DFT results

r²SCAN+U run on Mn1 O7 Sc3 [P2_1] finished: distance to the convex hull = 97 meV/atom, mass per unit volume = 4.27 g/cc
r²SCAN+rVV10 run on Ag1 Cl6 Na1 Np1 [P-31c] finished: distance to the convex hull = 3 meV/atom, E_coh = 3.75 eV/atom, mass per unit volume = 4.11 g/cc, formation energy with SOC = -1.850 eV/atom
r2SCAN run on Al3 Fe2 [I4/mmm] finished: bulk modulus B_0 = 124 GPa
r2SCAN run on MgHfZr4 [P21/m] finished: Hf 5d PDOS per atom integrated over occupied states = 3.1, band center ε_5d − E_F of occupied Hf states = -1.42 eV, Zr 4d PDOS per atom integrated over occupied states = 3.2, band center ε_4d − E_F of occupied Zr states = -1.36 eV
r2SCAN run on Rh1 Sc1 Sn1 [P-62m] finished: modulus of rigidity (G) = 45.8 GPa, tensile modulus = 122 GPa, Poisson's ratio ν = 0.34, mass per unit volume = 7.91 g/cc, bulk modulus B = 120 GPa, Ranganathan–Ostoja-Starzewski anisotropy index = 1.1
r2SCAN run on Ca4Cu3Si [Pmm2] finished: interband part of Im ε(ω) at a photon energy of 0.5 eV = 56, interband part of Im ε(ω) at a photon energy of 0.75 eV = 34, interband part of Im ε(ω) at a photon energy of 1 eV = 22, interband part of Im ε(ω) at a photon energy of 1.25 eV = 17, interband part of Im ε(ω) at a photon energy of 1.5 eV = 17, interband part of Im ε(ω) at a photon energy of 2 eV = 9.4
r2SCAN run on HfZr2Ni9 [P4/mmm] finished: modulus of rigidity (G) = 79.3 GPa, tensile modulus = 209 GPa, Poisson's ratio ν = 0.32, mass per unit volume = 9.64 g/cc, bulk modulus B = 190 GPa, Ranganathan–Ostoja-Starzewski anisotropy index = 0.09
r2SCAN run on Ge2 Mn1 Pd7 [I4/mmm] finished: V_zz at the Mn nucleus = 0.00 ×10²¹ V/m²
r2SCAN run on La2NSe [R3m] finished: volume = 23.3 Å³ per atom
r2SCAN run on ScAlF6 [R-3] finished: elastic tensor component C15 = -5.6 GPa
r²SCAN+rVV10 run on Ag2 In2 S3 Se1 [C2] finished: elastic tensor component C11 = 77.9 GPa, elastic tensor component C12 = 52.7 GPa, elastic tensor component C13 = 46.7 GPa, elastic tensor component C22 = 66.0 GPa, elastic tensor component C23 = 53.2 GPa, elastic tensor component C33 = 76.1 GPa
r2SCAN run on Fe6IrGe [R-3m] finished: spectral position of the reflectivity minimum = 400 nm, reflectance at the dip = 46 %
r²SCAN+rVV10 run on Br5 H1 Pb1 Rb2 [Cmc2_1] finished: distance to the convex hull = 32 meV/atom, E_coh = 2.91 eV/atom, mass per unit volume = 4.42 g/cc, formation energy with SOC = -1.261 eV/atom
r2SCAN run on Ca2 La2 Pt3 [R-3m] finished: N(E_F) = 0.71 per eV per atom
HSE06 run on F1 Li2 O2 Sc1 [Pmmn] finished: calculated band gap = 6.19 eV
r²SCAN+rVV10 run on Br4 Os1 Y4 [C2/c] finished: elastic tensor component C11 = 52.8 GPa, elastic tensor component C12 = 35.4 GPa, elastic tensor component C13 = 24.9 GPa, elastic tensor component C22 = 59.3 GPa, elastic tensor component C23 = 25.8 GPa, elastic tensor component C33 = 101 GPa